Simulation summary

compound & symmetry & method & volumetric mass density [g cm⁻³] & E_hull (compound itself excluded from the hull) [meV atom⁻¹] & cohesive energy [eV atom⁻¹] \\
\hline
CdBeO2 & #122 & r2SCAN+rVV10 & 6.21 & 112 & 4.78 \\